{"compound": "bare Cu(111)", "system": "surface Cu atom (bonded to 9 Cu, and to I of the adsorbate; level with the adsorbate-free surface's top heavy atom; one of 9 alike) beside reacted SiI4 (split into ISi (on Cu) and 3 × I (on Cu)), coverage 1.14 per nm²", "method": "r2SCAN ΔSCF on r2SCAN+rVV10 geometries", "remark": "its lab check passed, but had no case like this; other products may be lower", "Fermi-referenced Cu 2p3/2 XPS binding energy calibrated to a single measured peak [eV]": 932.69, "Cu 2p3/2 chemical shift referenced to the substrate's own Cu 2p3/2 line [eV]": -0.11, "initial-state contribution to the substrate-referenced copper 2p3/2 binding-energy shift [eV]": -0.26, "core-hole screening contribution to the Cu 2p3/2 BE shift relative to the substrate signal [eV]": 0.15}
{"compound": "monoclinic HfO2", "space_group": "P21/c", "system": "interstitial F next to interstitial H, net spin 1 μB at charge +1 and 0 μB at charge 0", "method": "hybrid DFT (HSE06)", "remark": "such energies were too low in their lab check", "vertical emission energy for radiative capture of an electron by the defect in charge state +1 [eV]": 3.08}
{"compound": "zinc-blende SiGe", "space_group": "F-43m", "system": "N on Si's site, an ordered alloy, charge 0, spin 1/2, about Td symmetry, nucleus: Ge with 4 Si at 2.40 Å, 5.71 Å from the atom with the most spin, mean of 12 alike", "method": "PBEsol on HSE06 geometries", "remark": "the isotropic part lacks core polarization", "isotropic ⁷³Ge hyperfine constant [MHz]": -1.62, "uniaxial part (A∥ − A_iso)/2 of the Ge-73 hyperfine tensor [MHz]": -0.01}
{"compound": "amorphous SiO2 with 4.1 OH per nm²", "system": "2,2,6,6-tetramethyl-3,5-heptanedione (enol) adsorbed, 1.45 nm² cell", "method": "ωB97M-V//r2SCAN+rVV10", "remark": "not checked against measurements; one patch of a glass that a learned potential made; the slab has a lower form", "energy change on adsorption of the intact molecule (negative if bound) [eV]": -1.33}
{"compound": "wurtzite ZnO", "space_group": "P63mc", "system": "interstitial Be, in the lowest form on its migration path", "method": "DFT (r2SCAN)", "remark": "not checked against measurements", "lowest principal value of the defect elastic dipole, q = +2, Fermi energy at the valence-band maximum (expansion positive) [eV]": 11.6, "P2 (principal elastic dipole components ordered P1 ≤ P2 ≤ P3, positive = expansive), q = +2, EF = E_VBM [eV]": 11.6, "maximum principal elastic dipole, charge +2, EF − E_VBM = 0 (positive for expansion) [eV]": 14.0}
{"compound": "10-cation-layer free-standing (110) slab of NaCl-type MgO (Fm-3m)", "system": "2×2 cell, with 1 H2O taken up on each face per 50 Å² cell", "method": "r2SCAN+rVV10", "remark": "not checked against measurements", "⟨d_bond⟩ in cation layer 1 from the surface (both faces averaged) [angstrom]": 2.019, "⟨d_bond⟩ in cation layer 2 from the surface (both faces averaged) [angstrom]": 2.077, "⟨d_bond⟩ in cation layer 3 from the surface (both faces averaged) [angstrom]": 2.095, "⟨d_bond⟩ in cation layer 4 from the surface (both faces averaged) [angstrom]": 2.092, "⟨d_bond⟩ in cation layer 5 from the surface (both faces averaged) [angstrom]": 2.093}
{"compound": "amorphous 4:2:3 indium-gallium-zinc oxide", "system": "Ga atom (bonded to 4 O; 3.71 Å from the defect) at interstitial H (charge -1; as H on metal; nearest metals In at 1.9 Å, In at 1.9 Å, Zn at 3.5 Å, Zn at 3.5 Å and In at 3.6 Å)", "method": "HSE06 on r2SCAN geometries", "remark": "such values missed their lab check; a learned potential made the glass; usually not the lowest form at this charge; includes a lasting rearrangement of the glass", "⁷¹Ga QCC (C_Q) [MHz]": 15.2}
{"compound": "F-covered Si(111) with one adatom bound to each topmost Si", "system": "etch step (*Si)SiF3 + H2O(g) → *SiH + SiF3(OH)(g) (H2O breaking the last Si-Si back bond; once the site has reacted with 2 F2), 1.15 nm² cell", "method": "HSE06-D3(BJ)//r2SCAN+rVV10", "remark": "not checked against measurements; an adsorbed atom starts beneath the surface", "ΔE_ads prior to reaction (< 0 when bound) [eV]": -0.31}